compound, symmetry, functional, E − E(Pca21) [meV per atom]
rutile HfO2, -, GGA-PBE, -4.38
m-ZrO2, -, SevenNet-0 (machine-learned potential), -23.12
ZrSe2, No. 194, LDA, 56.98